Calculated properties

At the r2SCAN meta-GGA level, HfNiPtGa [F-43m, cubic] shows an average net Bader charge per Hf atom of 1.76 e, an average net Bader charge per Ni atom of -0.47 e, an average net Bader charge per Pt atom of -1.59 e and an average net Bader charge per Ga atom of 0.30 e.